| formula | symmetry | functional | remark | energy of mixing ΔE<sub>mix</sub> (reference states: Mg<sub>2</sub>ZrO<sub>4</sub> and Mg<sub>2</sub>TiO<sub>4</sub>, both in space group C2/m) [meV per atom] |
|---|---|---|---|---|
| TiZrMg<sub>4</sub>O<sub>8</sub> | P-1 | AM05 | doubtful: it includes the strain energy of another functional's geometry | 8.126 |